Calculated properties

Calculations on a Janus monolayer of SnS-type Pb2SSe with the PbS half above and the PbSe half below (relaxed from a polar start) with r2SCAN+rVV10 (remark: not checked against measurements) yield a shortest lead–sulfur distance for 5-coordinate lead of 2.68 Å, a longest Pb-S distance for 5-coordinate Pb of 3.19 Å, a shortest lead–selenium distance for 5-coordinate lead of 2.78 Å and a longest Pb-Se distance for 5-coordinate Pb of 3.08 Å.